[r²SCAN] KLi3S2 [P-3m1, #164]: volume = 18.2 Å³/atom
[r²SCAN] (1 3 1)-oriented Zn2Ti3O8 surface [Cmce, #64] (remark: perhaps lowered by a distortion): surface energy = 0.83 J/m2
[r²SCAN+DMFT at 600 K] Mo2Si2O7 [P21/c, #14]: magnetic ions' share of the states at the poorer edge of the gap by DMFT, taken as 0 if there is no gap or a wide band sets it = 0.00 %
[HSE] CoNi5Si3 [Pnma]: bulk modulus in HSE06 = 199 GPa, shear modulus in HSE06 = 80 GPa, Young's modulus in HSE06 = 212 GPa
[r²SCAN] Cr3Co6NiH10 [C2/m, #12]: magnetic moment = 0.00 μB/atom
[r²SCAN] Sc2TiMn [Fm-3m, #225]: density = 3.93 g/cm³, cohesive energy = 3.99 eV/atom, states at Fermi level = 1.643 per eV per atom
[r²SCAN] TiIr2O6 [Cmmm, #65]: formation energy = -1.71 eV/atom
[r²SCAN] PdPtCu2 [Fm-3m]: density = 13.37 g/cm³, energy above competing phases = 20 meV/atom, cohesive energy = 4.53 eV/atom, states at Fermi level = 0.96 per eV per atom
[r²SCAN] VNiB [Cmcm]: formation energy = -0.58 eV/atom
[PBEsol+DMFT at 600 K with a fixed double counting] Cr2InC [P63/mmc, #194], double counting: fixed, bands: pbesol, kelvin: 600: magnetic ions' share of the states at the poorer edge of the gap by DMFT, taken as 0 if there is no gap or a wide band sets it = 0.00 %
[r²SCAN] Mg2NBr [R-3m, #166]: formation energy = -1.14 eV/atom
[r²SCAN+rVV10] AgSnTe3 [R3m]: formation energy = -0.09 eV/atom
[r²SCAN] Th5IrGa3P3 [P3m1, #156]: shear modulus = 46 GPa, Young's modulus = 121 GPa
[r²SCAN+U] (1 0 0)-oriented NaBa2Fe3O7 surface [P-421m, #113]: ionization potential = 3.96 eV
[r²SCAN] Cs5KAsI3 [P3m1, #156]: density = 3.08 g/cm³, energy above competing phases = 97 meV/atom, cohesive energy = 2.24 eV/atom, states at Fermi level = 0.12 per eV per atom
[r²SCAN+rVV10] (1 0 3)-oriented BaCu2Te2 surface [I4/mmm, #139]: surface energy = 0.37 J/m2
[r²SCAN] NbMoC [Fdd2, #43]: density = 8.46 g/cm³, energy above competing phases = 85 meV/atom, cohesive energy = 6.92 eV/atom, states at Fermi level = 0.46 per eV per atom
[r²SCAN] RbAgSnBi2 [Pmc21]: density = 7.07 g/cm³, energy above competing phases = 99 meV/atom, cohesive energy = 2.40 eV/atom, states at Fermi level = 0.28 per eV per atom
[r²SCAN] CoRh2Te4 [Fd-3m, #227]: magnetic moment = 0.00 μB/atom
[r²SCAN] Ta3BC2 [Pmmn]: shear modulus = 199.4 GPa, Young's modulus = 494 GPa
[r²SCAN] ReIr [Pmma, #51]: magnetic moment = 0.00 μB/atom
[r²SCAN] CeCoB4 [Pbam, #55]: shear modulus = 158.8 GPa, Young's modulus = 376 GPa
[r²SCAN] (1 1 1)-oriented ScPtZn2 surface [Fm-3m, #225]: surface energy = 1.55 J/m2
[r²SCAN] Nb7C2 [P21, #4]: formation energy = -0.24 eV/atom
[r²SCAN] tetragonal Ru2Si3, no spin: formation energy = -0.60 eV/atom
[r²SCAN+U] FeScTaO5 [P21/c, #14]: largest atomic moment = 3.37 μB, lead of parallel spins over the best other order = -1 meV per magnetic atom
[r²SCAN+rVV10] KNbSe2 [P21/m]: magnetic moment = 0.00 μB/atom
[r²SCAN] YCu5O4 [P2/c]: calculated band gap = 0.45 eV
[r²SCAN] TaZn [P63/mmc, #194]: magnetic moment = 0.00 μB/atom
[DD-r²SCANH with spin-orbit coupling] LaMgGaTe4 [Pnma]: excess of the least direct gap over the band gap by DD-r2SCANH = 0.05 eV
[r²SCAN] Pt2TiGe [Pmmn, #59]: formation energy = -0.80 eV/atom
[r²SCAN+rVV10] Sb5B24O2N22Br6F [P1]: formation energy = -1.31 eV/atom